Calculated properties

According to DFT (r2SCAN), ordered Cs$_{0.5}$Rb$_{1.5}$PI$_{5}$ (#25) has a calculated bandgap of 2.01 eV.